Calculated properties

zincblende boron monophosphide, interstitial lithium atom, charge +1, no free-carrier scattering, 1e20 defects/cm³
functional: HSE06 (partly with r2SCAN force constants) + T-matrix and Boltzmann transport
remark: the same calculation in r2SCAN missed its lab check on dopants that give free carriers
κL reduction at 300 K: 24 %
Δ(1/κ) at 300 K: 0.58 m K/kW

Al [Fm-3m], in compression along [111], other stresses relaxed
functional: RPBE
remark: not checked against measurements; in r2SCAN an instability sets in before the peak
ideal compressive strength (first maximum of the true stress): 12.8 GPa
compressive strain (L0 − L)/L0 at the stress peak: 14 %

amorphous 2:1:1 indium-gallium-zinc oxide, In atom (with a share of the trapped electrons; neighbours O at 2.16, 2.27, 2.35 and 2.45 Å; nearest metal In at 2.91 Å; 2.9 Å from the defect) at interstitial H (charge -1; as a hydroxyl; nearest metals Zn at 2.4 Å, Ga at 2.9 Å, In at 2.9 Å, In at 2.9 Å and In at 3.0 Å)
functional: HSE06 on r2SCAN geometries
remark: such values missed their lab check, which had only other elements; a learned potential made the glass; it may ionize in a larger cell; metals trap two of the electrons, and in HSE06 such forms are almost never as stable as charge +1
¹¹⁵In quadrupolar coupling constant C_Q: -318 MHz
asymmetry parameter of the nuclear quadrupole interaction: 0.33

m-ZrO2 (-111) slab in vacuum (P21/c, 4 cation layers), bare
functional: PBEsol on r2SCAN+rVV10 geometries
remark: not checked against measurements
surface energy σ (mean of both faces): 1.08 J/m^2
excess energy over the monoclinic bulk crystal (space group P21/c): 374.4 meV per cation
unsigned vacuum potential jump ΔV_vac between opposite faces: 0.00 eV

a-SiO2 with 1.4 free OH/nm², recoil ejection of OH from the surface, kick along the outward normal to the group OH as a whole, which has 1 O-Si bond to the surface and whose O lies 0.11 Å below the highest atom, 1.45 nm² cell at 0 K, one trajectory after a recoil of 8.042 eV
functional: r2SCAN molecular dynamics
remark: a learned potential made the glass
increase in potential energy at t = 5.78 fs: 1.22 eV
increase in potential energy at t = 12.34 fs: 2.95 eV
increase in potential energy at t = 20.22 fs: 4.36 eV
increase in potential energy at t = 29.21 fs: 5.26 eV
increase in potential energy at t = 44.21 fs: 5.85 eV
increase in potential energy at t = 65.21 fs: 6.55 eV

Gd-doped layered hexagonal GaN (8.33% of cation sites, layers held flat), clamped to the wurtzite phase's (0001) plane at +3% biaxial strain, one quasi-random Ga44Gd4N48 cell
functional: r2SCAN+rVV10
effective coordination number of Ga: 3.4
mean bond length at Ga sites: 1.923 Å
effective coordination number of Gd: 4.4
mean bond length at Gd sites: 2.240 Å
effective coordination number of N: 3.2
mean bond length at N sites: 1.930 Å

gas-phase reaction Si(CH3)3(OC(CF3)(CHC(CF3)(O))) → Hhfac + Si(CH2)(CH3)2, Hhfac: hexafluoroacetylacetone (enol)
functional: transition-state theory on ωB97M-V with Lindemann falloff
remark: this method missed its lab check on main-group rates; the saddle lies below the separated products
log10 of the pressure-dependent rate constant in s⁻¹ at 300 °C and 100 Pa of N2: -13.7

the gas-phase dissociative electron attachment e⁻ + RuO2F2 → RuO2F + F⁻
functional: ωB97M-V//ωB97X-D3(BJ)
remark: not checked against measurements
minimum energy thermochemically required for the reaction at 0 K: -0.28 eV